Computed values

## WCr3Al2C2 in P3m1
GGA-PBEsol results
unit-cell edge length a: 2.865 Å
c-axis length: 12.85 Å
crystal density: 7.598 g/cc
average nearest-neighbor distance: 2.142 Å
shortest interatomic distance: 1.942 Å

## MgZr6N in P-1, substitutional Ti impurity at the Zr site (14-fold site), 1 in 18
r²SCAN results
unit-cell edge length a: 5.271 Å
unit-cell edge length b: 5.840 Å
c-axis length: 5.888 Å
average nearest-neighbor distance at the doped site: 2.087 Å
relative change in volume per atom: -0.978 %